Compound & Symmetry & Functional & Calculated G0W0 band gap [eV] & experimental value \\
\hline
Al2GeSe & No. 122 & G0W0 from r2SCAN & 2.10 & - \\
Pb3GeTe4 & Pm-3m & G0W0 from r2SCAN & 0.74 & - \\
beta-PbO & Pbcm & G0W0 from r2SCAN & 3.09 & band gap = 2.8 eV (massicot) \\
Zn2GeO4 & No. 62 & G0W0 from r2SCAN & 4.84 & Zn2GeO4 (willemite, R-3): band gap = 4.6 eV \\